Calculated properties

Q: What does LAK on r²SCAN geometries give for an In atom (bonded to 5 O; 3.72 Å from the defect) at an O vacancy holding one H (charge -1; as H on metal; the missing O was bonded to 3 In; nearest metals In at 1.4 Å, In at 2.1 Å, In at 2.3 Å, Zn at 2.9 Å and Zn at 3.3 Å) in amorphous In-Ga-Zn oxide (In:Ga:Zn = 4:2:3) (remark: such values missed their lab check, which had only other elements; a learned potential made the glass; it may ionize in a larger cell; metals trap two of the electrons, and in HSE06 such forms are almost never as stable as charge +1)?
A: The ¹¹⁵In quadrupolar coupling constant C_Q is 150 MHz.

Q: What does HSE06 on r²SCAN geometries give for an In atom (bonded to 5 O at 2.04 to 2.19 Å) in amorphous InGaZnO4 (defect-free, quenched sample 1) (remark: such values missed their lab check, which had only other elements; a learned potential made the glass)?
A: The ¹¹⁵In quadrupolar coupling constant C_Q is 339 MHz.

Q: What does DFT-r2SCAN give for an In atom (with a share of the trapped electrons; neighbours O at 2.13, 2.22, 2.26 and 2.29 Å; nearest metal In at 2.87 Å; 1.71 Å from the defect) at an O vacancy (charge 0; the missing O was bonded to 3 In; nearest metals In at 1.7 Å, In at 1.9 Å, In at 2.3 Å, In at 3.1 Å and Ga at 3.3 Å) in amorphous In-Ga-Zn oxide (In:Ga:Zn = 2:1:1) (remark: such values missed their lab check, which had only other elements; a learned potential made the glass)?
A: The ¹¹⁵In quadrupolar coupling constant C_Q is -244 MHz and the electric field gradient asymmetry parameter is 0.40.

Q: What does DFT-r2SCAN give for an In atom (bonded to 6 O; to 5 O without the defect; 2.89 Å from the defect) at interstitial H (charge +1; as a hydroxyl; nearest metals Ga at 2.5 Å, Ga at 2.6 Å, In at 2.9 Å, In at 3.3 Å and Zn at 3.5 Å) in amorphous In-Ga-Zn oxide (In:Ga:Zn = 1:3:2) (remark: such values missed their lab check, which had only other elements; a learned potential made the glass)?
A: The ¹¹⁵In quadrupolar coupling constant C_Q is -254 MHz and the electric field gradient asymmetry parameter is 0.52.